{"formula": "orthorhombic LaO3", "sg": "Cmcm", "xc": "DFT-HSE06", "remark": "doubtful: it includes the strain energy of another functional's geometry", "heat of formation [eV per atom]": -2.05}